According to sX-LDA, BiH3 in No. 40 has a calculated smallest valence-to-conduction band gap at the same k-point of 3.185 eV.
At the LDA (VWN) level, Mo2SSeTe2 in No. 156 shows a calculated smallest valence-to-conduction band gap at the same k-point of 0.967 eV.
At the mTASK level, Li2SrNb2O7 in I4/mmm (-1% biaxial strain in the (001) plane) shows a calculated smallest valence-to-conduction band gap at the same k-point of 3.078 eV.
According to PBEsol0, CsRbLi4As2 in No. 25 has a calculated smallest valence-to-conduction band gap at the same k-point of 1.892 eV.